r²SCAN shifted to the HSE06 gap run on Na₂Mg₂NiH₆ [Pnma] finished: computed absorption onset relative to the band gap = 0.32 eV, photon energy at which the direct absorption coefficient reaches 10 μm⁻¹ = 3.07 eV, α_direct at λ = 589 nm = 0.00 per μm, ideal solar cell efficiency for a 0.5 μm thick absorber with direct absorption only = 6.2 %
r²SCAN+rVV10 shifted to the HSE06 gap run on CsHgAuS₂ [Cmme] finished: computed absorption onset relative to the band gap = 0.22 eV, photon energy at which the direct absorption coefficient reaches 10 μm⁻¹ = 3.15 eV, α_direct at λ = 589 nm = 0.00 per μm, ideal solar cell efficiency for a 0.5 μm thick absorber with direct absorption only = 8.4 %
r²SCAN shifted to the HSE06 gap run on AmTa₂O₇ [C2/m] finished: computed absorption onset relative to the band gap = 0.28 eV, photon energy at which the direct absorption coefficient reaches 10 μm⁻¹ = 2.74 eV, α_direct at λ = 589 nm = 4.6 per μm, ideal solar cell efficiency for a 0.5 μm thick absorber with direct absorption only = 18.7 %
r²SCAN+rVV10 shifted to the HSE06 gap run on Rb2AcBiSe4 [P2/m] finished: computed absorption onset relative to the band gap = 0.32 eV, photon energy at which the direct absorption coefficient reaches 10 μm⁻¹ = 2.95 eV, α_direct at λ = 589 nm = 0.00 per μm, ideal solar cell efficiency for a 0.5 μm thick absorber with direct absorption only = 8.9 %